First-principles data

Within HSE06+D3(BJ), monoclinic Hf2VSe4Te2 (space group C2/m) (at 1.5 GPa) is found to have a magnetization M of 0.2 Bohr magnetons per atom. trigonal strontium iridium rhodium oxide SrIrRhO6 (space group P312) was studied in DFT-r2SCAN, where its near-Fermi-level density of states (DOS, window half-width ≈ 0.4 eV) equals 0.533 states/eV per atom, its spin polarisation in the vicinity of the Fermi level equals 23.97 % and its maximum spin magnetic moment on a single atom equals 0.999 μ_B. monoclinic HfAu4Hg intermetallic (space group C2/m) was studied in DFT-r2SCAN (remark: doubtful: it relaxed to a cell whose proportions differ from the given one's by over 8%), where its K0 equals 117 GPa. rhombohedral copper chromium iodide Cu2CrI6 (space group R3) was studied in rev-vdW-DF2, where its magnetization M equals 0.3 Bohr magnetons per atom. C10H8BrN3O2 (space group P21/m) (+2% biaxial strain in the (001) plane, other dimensions held) was studied in DFT-r2SCAN, where its calculated VBM–CBM gap equals 2.6 eV. Within mBEEF, orthorhombic bismuth niobium oxide Bi3NbO7 (space group C222_1) (remark: doubtful) is found to have an orientationally averaged effective hole mass (harmonic average) of 1.317 mₑ. Within DFT-r2SCAN, Pd8Sn3 (space group C2/m) (remark: doubtful: the average over energy may be far from the value at the Fermi level itself, and can even change the other way) is found to have a near-Fermi-level density of states (DOS, window half-width ≈ 0.4 eV) of 0.394 states/eV per atom. triclinic cesium tin lead selenide Cs2SnPbSe6 (space group P1) (+2% biaxial strain in the (001) plane, other dimensions held) was studied in DFT-HSE06 (remark: doubtful: it relaxed to a cell whose proportions differ from the given one's by over 8%), where its electron effective mass m* equals 0.84 mₑ. Within HLE16, monoclinic strontium lutetium bismuth oxide Sr2LuBiO6 (space group C2/m) is found to have a mean high-frequency relative permittivity of 4.036 and an orientationally averaged refractive index in the long-wavelength limit of 2.009. Within DFT-r2SCAN, GePb8C3 (space group P3m1) is found to have a calculated VBM–CBM gap of 0.0 eV. Within rev-vdW-DF2, trigonal Hf2TiSSe5 (space group P3m1) (+1.5% biaxial strain in the (0001) plane) is found to have a V/N of 24 Å³/atom. Within DFT-HSE06, monoclinic KAuTeSe2 (space group C2/c) is found to have a calculated smallest valence-to-conduction band gap at the same k-point of 1.623 eV and an orientationally averaged effective hole mass (harmonic average) of 0.467 mₑ. orthorhombic strontium gold tin selenide SrAu2SnSe4 (space group I222) was studied in DFT-r2SCAN, where its ΔEf equals -0.8 eV/atom. orthorhombic Cu2CdGeTe4 (space group Ama2) was studied in MACE-MPA-0 (machine-learned potential), where its V/N equals 30 Å³/atom. cubic Ti6IrPt intermetallic (space group Pm-3) was studied in DFT (LDA), where its near-Fermi-level density of states (DOS, window half-width ≈ 0.2 eV) equals 1.340 states/eV per atom. orthorhombic WMoIr2Co4 intermetallic (space group Amm2) (+0.5% biaxial strain in the (001) plane) was studied in DFT-PBEsol, where its V/N equals 12 Å³/atom.